Simulation summary

Within r2SCAN ΔSCF, a tin–tellurium defect pair (Sn_Si–Te_Si) in Si (charge +2, atom: Te with 3 Si at 2.60 Å and 1 Sn at 2.83 Å, part of the defect) (remark: such values missed their lab check, which had only other elements; one k-point can split like atoms by about 0.3 eV) is found to have a core-level Te 3d binding-energy shift (relative to Te on Si's site at charge +2) of -0.21 eV, an initial-state part of the Te 3d shift (relative to Te on Si's site at charge +2) of -0.22 eV and a final-state (screening) part of the Te 3d shift (relative to Te on Si's site at charge +2) of 0.01 eV.